Simulation summary

SrLaRu$_2$Ge$_2$ (space group P4mm, No. 99) | r²SCAN | electron-phonon resistivity at 300 K: 78.0 micro-ohm cm
scandium monotelluride (ScTe) (space group P6$_3$/mmc, No. 194) | PBEsol with spin–orbit coupling | electron-phonon resistivity at 300 K: 69.0 micro-ohm cm
YB12 (space group Fm-3m) | r²SCAN | electron-phonon resistivity at 300 K: 8.9 micro-ohm cm
CaAg$_8$Zn$_4$ (space group I4/mmm, No. 139) | r²SCAN | electron-phonon resistivity at 300 K: 8.3 micro-ohm cm
YPtP (space group P-6m2, No. 187) | r²SCAN | electron-phonon resistivity at 300 K: 28.0 micro-ohm cm
HoZn$_2$ (space group Imma, No. 74) | r²SCAN | electron-phonon resistivity at 300 K: 31.0 micro-ohm cm
TiFe6Ge6 (space group P6/mmm) | GGA-PBEsol | electron-phonon resistivity at 300 K: 130.0 micro-ohm cm
tetragonal terbium nickel silicide (TbNi2Si2) (space group I4/mmm) | r²SCAN | electron-phonon resistivity at 300 K: 17.0 micro-ohm cm
Zr2Mo2C3 (space group C2/m) | r²SCAN | electron-phonon resistivity at 300 K: 32.0 micro-ohm cm
BaMg$_2$Si$_2$ (space group I4/mmm, No. 139) | r²SCAN | electron-phonon resistivity at 300 K: 65.0 micro-ohm cm
La$_2$NiGa$_{10}$ (space group I4/mmm, No. 139) | r²SCAN | electron-phonon resistivity at 300 K: 29.0 micro-ohm cm
In$_2$BiTe (space group R-3m, No. 166) | PBEsol with spin–orbit coupling | electron-phonon resistivity at 300 K: 30.0 micro-ohm cm